Calculated properties

melonite (NiTe$_2$) / LAK / average DOS within approximately ±0.4 eV of the Fermi level: 0.468 states/eV per atom